r²SCAN run on an interstitial O2 molecule in amorphous InGaZnO4, charge -1, as a superoxide ion, with O bonded to In at 2.39 Å, and O bonded to In at 2.26 Å, In at 2.44 Å (remark: a learned potential made the glass) finished: length of the O-O bond = 1.329 Å, ω_max of the defect (harmonic, host fixed) = 1155 cm^-1, average Bader effective charge of the O in question = -0.40 e
r²SCAN run on interstitial O₂ molecule in a-InGaO with In:Ga = 3:1, charge -2, as a peroxide ion, with O bonded to Ga at 2.03 Å, In at 2.31 Å, and O bonded to In at 2.07 Å, In at 2.40 Å, In at 2.48 Å (remark: a learned potential made the glass) finished: length of the O-O bond = 1.478 Å, ω_max of the defect (harmonic, host fixed) = 840 cm^-1, average Bader effective charge of the O in question = -0.70 e
r²SCAN run on an interstitial O2 molecule in amorphous In-Ga oxide (In:Ga = 2:1), charge -2, as a peroxide ion, with O bonded to Ga at 2.02 Å, Ga at 2.17 Å, In at 2.42 Å, and O bonded to In at 2.22 Å, In at 2.22 Å (remark: a learned potential made the glass) finished: length of the O-O bond = 1.477 Å, ω_max of the defect (harmonic, host fixed) = 882 cm^-1, average Bader effective charge of the O in question = -0.71 e
r²SCAN run on O₂_i molecule in a-In-Ga-Zn-O at an In:Ga:Zn atomic ratio of 2:1:3, charge -1, as a superoxide ion, with O bonded to Zn at 2.00 Å, In at 2.19 Å, and O bonded to Zn at 2.21 Å, In at 2.42 Å (remark: a learned potential made the glass) finished: length of the O-O bond = 1.342 Å, ω_max of the defect (harmonic, host fixed) = 1043 cm^-1, average Bader effective charge of the O in question = -0.44 e
r²SCAN run on interstitial O₂ molecule in a-InZnO with In:Zn = 1:5, charge 0, as a triplet O2 molecule, with O bonded to no metal, and O bonded to Zn at 2.34 Å (remark: a learned potential made the glass) finished: length of the O-O bond = 1.217 Å, ω_max of the defect (harmonic, host fixed) = 1478 cm^-1, average Bader effective charge of the O in question = -0.09 e
r²SCAN run on O at an interstitial site in amorphous In-Zn oxide (In:Zn = 1:3 at. ratio), charge 0, as a peroxide ion, with O bonded to Zn at 2.06 Å, Zn at 2.06 Å, In at 2.40 Å, and O bonded to Zn at 1.96 Å, Zn at 2.16 Å, Zn at 2.24 Å (remark: a learned potential made the glass) finished: length of the O-O bond = 1.484 Å, ω_max of the defect (harmonic, host fixed) = 855 cm^-1, average Bader effective charge of the O in question = -0.70 e